When the reaction Ir(MeCp)(cod)* → Ir(cyclo[CCH2CH2CHCHCH2CH2CH])(MeCp)* + H* on Ir(111) (cod: 1,5-cyclooctadiene) is calculated with harmonic transition-state theory on optB88-vdW//rev-vdW-DF2 (remark: the same calculation in rev-vdW-DF2 missed its lab check on barriers; an adsorbate's ring lies on the surface, and has nearly left its metal; no saddle was found on the path), the log10 of the site-normalized backward rate constant in s⁻¹ at unit coverages, 300 °C is -12.4. When the reaction Ru(PhEt)* → Ru(cyclo[C(CHCH3)CHCHCHCHCH])* + H* on Ru(10-11) (PhEt: ethylbenzene) is calculated with harmonic transition-state theory on optB88-vdW//rev-vdW-DF2 (remark: the same calculation in rev-vdW-DF2 missed its lab check on barriers; an adsorbate's ring lies on the surface, and has nearly left its metal), the log10 of the site-normalized backward rate constant in s⁻¹ at unit coverages, 300 °C is 2.0. We ran harmonic transition-state theory on rev-vdW-DF2 on the reaction Cl2* → 2 Cl* on Si-terminated C49-TiSi2(021) (axes a < c < b) (remark: this method missed its lab check on barriers; no saddle, as the path falls straight to the products; a reactant or product has no intact minimum) and found that its log10 of the site-normalized backward rate constant in s⁻¹ at unit coverages, 300 °C is -25.1. We ran harmonic transition-state theory on rev-vdW-DF2 on the reaction Al(CH3CH(CH2)CH3)(EtCp)* → Al(CH3CH(CH2)CH3)* + (EtCp)* on Al-terminated Ni2Al3(10-11) (remark: this method missed its lab check on barriers; no saddle, as the path falls straight to the products) and found that its log10 of the site-normalized backward rate constant in s⁻¹ at unit coverages, 300 °C is 4.2. When the formation of SiH3SiH2* and HCl* from Si2H6* and Cl* on the silicon-terminated TiSi(210) surface (indexed with b < c < a) is calculated with harmonic transition-state theory on optB88-vdW//rev-vdW-DF2 (remark: the same calculation in rev-vdW-DF2 missed its lab check on barriers; only an estimate, as no saddle converged), the log10 of the site-normalized backward rate constant in s⁻¹ at unit coverages, 300 °C is 10.2. We ran harmonic transition-state theory on RPBE//rev-vdW-DF2 on the reaction H2* → 2 H* on Al/Sc-terminated Al3Sc(111) precovered with 16.4 Al per nm² (surface cell area 1.16 nm²) (remark: the surface itself rearranges) and found that its log10 of the site-normalized backward rate constant in s⁻¹ at unit coverages, 300 °C is 0.6. When the reaction MoHCp(CO)* → MoH(Cp)* + CO* on Mo(110) is calculated with harmonic transition-state theory on rev-vdW-DF2 (remark: this method missed its lab check on barriers; an adsorbate's ring lies on the surface, and has nearly left its metal; only an estimate, as no saddle converged), the log10 of the site-normalized backward rate constant in s⁻¹ at unit coverages, 300 °C is 9.3. We ran harmonic transition-state theory on rev-vdW-DF2 on Al(CH3)2Cl(ad) → Al(CH3)2(ad) + Cl(ad) on Al/Ni-terminated NiAl(110) precovered with CH3 at 7.5 × 10¹⁴ cm⁻² (surface cell area 0.94 nm²) (remark: this method missed its lab check on clean surfaces' barriers; the layer rearranges into a higher form than its reference, and a lower one may exist; an adsorbed state may be short-lived; the layer has a lower arrangement that the search missed; the barrier may be far too high, as the path may not begin at the reactant's lowest pose) and found that its log10 of the site-normalized backward rate constant in s⁻¹ at unit coverages, 300 °C is 4.3. We ran harmonic transition-state theory on RPBE//rev-vdW-DF2 on the Si2H6* → 2SiH3* step on Si-terminated NbSi2(10-12) + 6.5 Br/nm² (surface cell area 1.53 nm²) (remark: the surface itself rearranges; the layer rearranges into a higher form than its reference, and a lower one may exist; only an estimate, as no saddle converged) and found that its log10 of the site-normalized backward rate constant in s⁻¹ at unit coverages, 300 °C is -2.6 and its log10 γ (reaction probability per gas-phase collision with the surface, no blocking by the layer, 300 °C) is -28.4. When the reaction AlCpCl* → AlCl* + (Cp)* on Al/Ru-terminated RuAl(110) is calculated with harmonic transition-state theory on rev-vdW-DF2 (remark: this method missed its lab check on barriers), the log10 of the site-normalized backward rate constant in s⁻¹ at unit coverages, 300 °C is 8.8. We ran harmonic transition-state theory on rev-vdW-DF2 on the *Ta(NH)I3 + *H → *Ta(NH)I2 + *HI step over N-terminated ε-phase TaN(10-11) (remark: this method missed its lab check on barriers; the barrier may be far too high, as the path may not begin at the reactant's lowest pose) and found that its log10 of the site-normalized backward rate constant in s⁻¹ at unit coverages, 300 °C is -3.5. When the reaction TiCpCl3* + SiH3* → TiCpCl2* + SiH3Cl* on Si/Ti-terminated Ti5Si3(0001) is calculated with harmonic transition-state theory on optB88-vdW//rev-vdW-DF2 (remark: the same calculation in rev-vdW-DF2 missed its lab check on barriers; the program warned about an electronic state; an adsorbate's ring lies on the surface, and has nearly left its metal), the log10 of the site-normalized backward rate constant in s⁻¹ at unit coverages, 300 °C is -14.4. We ran harmonic transition-state theory on RPBE//rev-vdW-DF2 on the formation of Mo(HI)NI* from Mo(NH)I2* on the Mo/N-terminated (001) surface of β-Mo2N (remark: the path's real top is probably higher; only an estimate, as no saddle converged) and found that its lg(k_rev/s⁻¹) at 300 °C is 11.5. When the elementary step Si2H6* → SiH3SiH2* + H* on the Cl-precovered (6.3 per nm²) Si-terminated PtSi(011) surface, axes b < a < c (surface cell area 1.58 nm²) is calculated with harmonic transition-state theory on RPBE//rev-vdW-DF2 (remark: the surface itself rearranges), the log10 of the site-normalized backward rate constant in s⁻¹ at unit coverages, 300 °C is 10.9. We ran harmonic transition-state theory on optB88-vdW//rev-vdW-DF2 on the reaction Rh(C2H4)2* → Rh(C2H4)* + C2H4* on Al/Rh-terminated RhAl(110) precovered with 5.9 AlCl per nm² (surface cell area 1.01 nm²) (remark: the same calculation in rev-vdW-DF2 missed its lab check on clean surfaces' barriers; an adsorbed state may be short-lived; the barrier may be too high, as the path starts above the reactants' lowest state; the layer rearranges into a higher form than its reference, and a lower one may exist; the barrier may be too low, as DFT didn't follow the whole path) and found that its log10 of the site-normalized backward rate constant in s⁻¹ at unit coverages, 300 °C is -15.3. When the surface reaction in which Rh(chd)* and O* give Rh(cyclo[CH2CHCHCHCHCH])* and OH* on a Rh(100) slab (chd: 1,3-cyclohexadiene) is calculated with harmonic transition-state theory on RPBE//rev-vdW-DF2 (remark: a bond is so stretched that an adsorbate may be little more than its pieces; a lower path, on which other bonds change too, may exist), the log10 of the site-normalized backward rate constant in s⁻¹ at unit coverages, 300 °C is 2.1.